Ni(CO)$_4$ on Si-precovered (15.6 nm⁻²), Si-terminated NiSi$_2$(111), 1.15 nm² cell by RPBE//rev-vdW-DF2 (remark: the same calculation in rev-vdW-DF2 missed its lab check on clean surfaces) -> adsorption energy E$_{ads}$ (negative = bound) 0.18 eV, change in adsorption energy relative to the clean surface (positive = weaker binding) -0.02 eV
RhCl(PF₃)₂(ads) on CH₃-precovered Rh(211) with a CH₃ areal density of 7.9 × 10^14 cm⁻², slab cell with a surface area of 1.78 nm² by RPBE//rev-vdW-DF2 (remark: the same calculation in rev-vdW-DF2 missed its lab check on clean surfaces; the layer rearranges into a higher form than its reference, and a lower one may exist; a pose with a barely broken bond is lower; an adsorbed state may be short-lived; the search may have missed a lower arrangement of the layer) -> adsorption energy E$_{ads}$ (negative = bound) 2.61 eV
RuF5 adsorbed on Ru(0001) precovered with 5.9 CH3 per nm², 1.02 nm² cell by rev-vdW-DF2 (remark: this method missed its lab check on clean surfaces) -> adsorption energy E$_{ads}$ (negative = bound) -4.33 eV, change in adsorption energy relative to the clean surface (positive = weaker binding) 0.10 eV
adsorbed CoH(PF$_3$)$_4$ on CoSi(100) (mixed Co/Si termination, Co precoverage 20.5 nm⁻²), 1.56 nm² cell by r2SCAN+rVV10//rev-vdW-DF2 (remark: the same calculation in rev-vdW-DF2 missed its lab check on clean surfaces; the energy of spin polarization is rev-vdW-DF2's; it may split as it lands; the slab's lower magnetic state isn't used) -> adsorption energy E$_{ads}$ (negative = bound) -1.32 eV
SiH$_3$CH$_3$ on N(CH$_3$)$_2$-covered, Si-terminated Mo$_3$Si(110) (N(CH$_3$)$_2$ coverage 3.7 nm⁻²), 1.35 nm² cell by optB88-vdW//rev-vdW-DF2 (remark: the same calculation in rev-vdW-DF2 missed its lab check on clean surfaces; the layer rearranges into a higher form than its reference, and a lower one may exist; the search may have missed a lower arrangement of the layer) -> adsorption energy E$_{ads}$ (negative = bound) -1.08 eV, change in adsorption energy relative to the clean surface (positive = weaker binding) 0.22 eV
ClF$_3$ adsorbed at the bare (110) facet of InP, coverage 0.68 per nm², intact by HSE06-D3//r2SCAN+rVV10 (remark: the same calculation in r2SCAN+rVV10 missed its lab check; at best metastable, as a reacted form is lower in r2SCAN+rVV10) -> adsorption energy (negative if bound) -0.91 eV
Zr(NMe2)4 adsorbed on bare hexagonal La2O3(0001), coverage 0.83 per nm², intact by ωB97M-V//r2SCAN+rVV10 (remark: not checked against measurements) -> adsorption energy (negative if bound) -2.84 eV
Si(OEt)4 adsorbed on bare monoclinic HfO2(001), coverage 0.95 per nm², intact by ωB97M-V//r2SCAN+rVV10 (remark: not checked against measurements; partly dissociated, with a bond stretched by over 18%; the surface is metastable, as it has a lower form; at best metastable, as a reacted form is lower in r2SCAN+rVV10) -> adsorption energy (negative if bound) -3.86 eV
AlEt3 adsorbed on fluorinated β-Ga2O3(010), with 2.9 terminal F and 8.7 bridging F per nm², coverage 0.73 per nm², intact by ωB97M-V//r2SCAN+rVV10 (remark: not checked against measurements; partly dissociated, with a bond stretched by over 18%; counts from the monomer, though the vapour can be largely dimers; the surface is metastable, as it has a lower form; at best metastable, as a reacted form is lower in r2SCAN+rVV10; a bond of the surface opens) -> adsorption energy (negative if bound) -2.98 eV
PF3 adsorbed on Mo/Si-terminated tetragonal MoSi2(110) by r2SCAN+rVV10//rev-vdW-DF2 (remark: the same calculation in rev-vdW-DF2 missed its lab check) -> adsorption energy E$_{ads}$ (negative = bound) -2.00 eV, ΔE$_f$ (vs. HF(g), PH$_3$(g), H$_2$(g)) -3.39 eV
SiH2(NHtBu)2 adsorbed on Si(100)-(2×1), with one NH2 and one H on each dimer, and every NH2 on the same side of the row, coverage 0.42 per nm², intact by rev-vdW-DF2//r2SCAN+rVV10 (remark: not checked against measurements) -> adsorption energy (negative if bound) -0.66 eV
Sn(NMe2)4 adsorbed on bare GaN(10-10), coverage 1.01 per nm², intact by HSE06-D3//r2SCAN+rVV10 (remark: not checked against measurements) -> adsorption energy (negative if bound) -4.90 eV
C$_2$H$_2$ precursor or reactant on an unpassivated monoclinic ZrO$_2$(-111) surface, coverage 0.75 per nm², intact by HSE06-D3//r2SCAN+rVV10 -> adsorption energy (negative if bound) -1.26 eV
HBr adsorbed on single-layer MoSe$_2$ without a substrate, coverage 0.66 per nm², intact by ωB97M-V//r2SCAN+rVV10 (remark: not checked against measurements) -> adsorption energy (negative if bound) -0.18 eV
SiH$_3$Cl adsorbed on Ni-terminated δ-Ni$_2$Si(100) (axes b < a < c) precovered with 13.4 Si per nm², 1.05 nm² cell by RPBE//rev-vdW-DF2 (remark: the same calculation in rev-vdW-DF2 missed its lab check on clean surfaces) -> adsorption energy E$_{ads}$ (negative = bound) 0.19 eV
Cu(iPr-amd) adsorbed on Al-terminated θ-CuAl2(001) precovered with 2.7 CH3CH(CH2)CH3 per nm², 1.83 nm² cell, iPr-amd: N,N'-diisopropylacetamidinate by optB88-vdW//rev-vdW-DF2 (remark: the same calculation in rev-vdW-DF2 missed its lab check on clean surfaces; the surface itself rearranges; the layer rearranges into a lower form than its reference; the search may have missed a lower arrangement of the layer) -> adsorption energy E$_{ads}$ (negative = bound) -4.77 eV, change in adsorption energy relative to the clean surface (positive = weaker binding) -0.34 eV
SiH$_3$CH$_3$ on CH$_3$-covered, Si-terminated NbSi$_2$(10-12) (CH$_3$ coverage 7.8 nm⁻²), 1.53 nm² cell by rev-vdW-DF2 (remark: this method missed its lab check on clean surfaces; the surface itself rearranges; may include a further rebuilding of the surface) -> adsorption energy E$_{ads}$ (negative = bound) -0.25 eV
HCOOH on N(CH$_3$)$_2$-precovered Mo(110) (4.5 N(CH$_3$)$_2$/nm²), 1.12 nm² cell by RPBE//rev-vdW-DF2 (remark: the same calculation in rev-vdW-DF2 missed its lab check on clean surfaces; the layer rearranges into a higher form than its reference, and a lower one may exist) -> adsorption energy E$_{ads}$ (negative = bound) 0.34 eV, change in adsorption energy relative to the clean surface (positive = weaker binding) 1.01 eV
RuCp2 adsorbed on Al-terminated RuAl(100) precovered with 6.2 CH3 per nm², 1.61 nm² cell by rev-vdW-DF2 (remark: this method missed its lab check on clean surfaces) -> adsorption energy E$_{ads}$ (negative = bound) -0.67 eV, change in adsorption energy relative to the clean surface (positive = weaker binding) -0.13 eV
Ti(NMe2)4 adsorbed on fluorinated bixbyite Y2O3(111), with 3.1 bridging F per nm², coverage 0.52 per nm², intact by rev-vdW-DF2//r2SCAN+rVV10 (remark: not checked against measurements) -> adsorption energy (negative if bound) -1.52 eV
Ir(EtCp)(chd) adsorbed on Ir(211) precovered with 7.7 O per nm², 1.82 nm² cell, chd: 1,3-cyclohexadiene by optB88-vdW//rev-vdW-DF2 (remark: the same calculation in rev-vdW-DF2 missed its lab check on clean surfaces; an adsorbate's ring lies on the surface, and has nearly left its metal) -> adsorption energy E$_{ads}$ (negative = bound) -1.96 eV
H2 adsorbed on bare GaAs(110), coverage 0.74 per nm², intact by RPBE-D3//r2SCAN+rVV10 (remark: the same calculation in r2SCAN+rVV10 missed its lab check) -> adsorption energy (negative if bound) -0.07 eV
Si3H8 adsorbed on Si-terminated CoSi2(111) precovered with 0.7 iPr-dad per nm², 1.49 nm² cell, iPr-dad: 1,4-diisopropyl-1,4-diazabutadiene by RPBE//rev-vdW-DF2 (remark: the same calculation in rev-vdW-DF2 missed its lab check on clean surfaces) -> adsorption energy E$_{ads}$ (negative = bound) 0.30 eV
Al(C$_2$H$_5$)$_3$* on Al/Ir-terminated IrAl(110) with Ir* preadsorbed at 15.6 nm⁻², 1.02 nm² cell by r2SCAN+rVV10//rev-vdW-DF2 (remark: the same calculation in rev-vdW-DF2 missed its lab check on clean surfaces; a bond is so stretched that an adsorbate may be little more than its pieces; an adsorbed state may be short-lived; it may split as it lands) -> adsorption energy E$_{ads}$ (negative = bound) -3.63 eV
trisilylamine adsorbed on clean Cu(100), coverage 0.99 per nm², intact by rev-vdW-DF2 (remark: the same calculation in r2SCAN+rVV10 missed its lab check; at best metastable, as a reacted form is lower in r2SCAN+rVV10) -> adsorption energy (negative if bound) -0.96 eV
pyridine adsorbed on bare amorphous Al2O3, coverage 0.90 per nm², intact by ωB97M-V//r2SCAN+rVV10 (remark: not checked against measurements; one small patch, and a learned potential made the glass; a bond of the surface opens) -> adsorption energy (negative if bound) -1.83 eV
iPrOH adsorbed on hydroxylated wurtzite ZnO(0001), with 5.6 bridging OH per nm², coverage 0.92 per nm², intact by ωB97M-V//r2SCAN+rVV10 (remark: not checked against measurements; the slab has an unscreened polarization field; at best metastable, as a reacted form is lower in r2SCAN+rVV10; a bond of the surface opens) -> adsorption energy (negative if bound) -1.20 eV
Al(dmap)(CH3)2 adsorbed on Al/Ni-terminated NiAl(110) precovered with 2.4 dmap per nm², 1.64 nm² cell, dmap: 1-dimethylamino-2-propoxide by RPBE//rev-vdW-DF2 (remark: the same calculation in rev-vdW-DF2 missed its lab check on clean surfaces; the layer has a lower arrangement that the search missed) -> adsorption energy E$_{ads}$ (negative = bound) 0.29 eV
Si$_2$Cl$_6$/Ge(100)-(2×1)-H (one H bonded to each dimer atom), coverage 0.78 per nm², intact by RPBE-D3//r2SCAN+rVV10 (remark: not checked against measurements) -> adsorption energy (negative if bound) -0.46 eV
SiH$_4$ on Ni/Si-terminated NiSi(111) in the presence of preadsorbed CH$_2$CHCH$_2$ (1.7 × 10¹⁴ cm⁻²), 1.16 nm² cell by RPBE//rev-vdW-DF2 (remark: the same calculation in rev-vdW-DF2 missed its lab check on clean surfaces; it may split as it lands) -> adsorption energy E$_{ads}$ (negative = bound) 0.30 eV
N$_2$O adsorbed on chlorinated rutile TiO$_2$(110) with 2.6 terminal and 2.6 bridging Cl per nm², coverage 0.87 per nm², intact by HSE06-D3//r2SCAN+rVV10 (remark: not checked against measurements; depends on the slab's thickness) -> adsorption energy (negative if bound) -0.57 eV
MeOH adsorbed on α-cristobalite SiO2(101) with 4.9 OCH3 per nm², coverage 0.61 per nm², intact by HSE06-D3//r2SCAN+rVV10 (remark: not checked against measurements; distant slab atoms move, so it may depend on the cell's size) -> adsorption energy (negative if bound) -0.41 eV